Calculated properties

Nb₂FeSi₃ (space group P6₃/mmc, hexagonal)
functional: r²SCAN
mean imaginary dielectric constant ε₂ due to interband transitions at wavelengths of 800 to 2500 nm: 34

WAl5 (space group R-3c)
functional: r²SCAN
real dielectric function ε1(633 nm): 8.0
imaginary part of the dielectric function at 633 nm: 30

Zr₃Pt₄ (space group R-3, rhombohedral)
functional: r²SCAN
average QTAIM charge of Zr: 1.85 e
average QTAIM charge of Pt: -1.39 e

Ti3SbN (space group Cmcm)
functional: r²SCAN
N_3d(EF) of Ti in states/(eV·Ti atom): 1.10
N_5s(EF) of Sb in states/(eV·Sb atom): 0.019
N_5p(EF) of Sb in states/(eV·Sb atom): 0.19
N_2p(EF) of N in states/(eV·N atom): 0.056

YPd₃Al₂ (space group P6₃/mmc, hexagonal)
functional: r²SCAN
interband part of Im ε(ω) at a photon energy of 3 eV: 6.2
interband part of Im ε(ω) at a photon energy of 5 eV: 7.1

RbLiU₂S₅ (space group I4/mcm, tetragonal)
functional: r²SCAN
heat of formation: -1.76 eV per atom

Ba₂Ni₃Ge₂ (space group Pmma, orthorhombic)
functional: r²SCAN
shortest Ni–Ge bond length: 2.31 Å
shortest Ba–Ni bond length: 2.99 Å
shortest Ba–Ge bond length: 3.34 Å

CaCu₄As₃ (space group P4/mmm, tetragonal)
functional: r²SCAN
real dielectric function ε1(633 nm): 4.8
imaginary part of the dielectric function at 633 nm: 11